Calculated properties

crystal & space group & system & theory & DOS near E_F (about ±0.4 eV) [states/eV per atom] \\
\hline
PtRu & No. 51 & keeping the FePt lattice & r2SCAN+rVV10 & 1.331 \\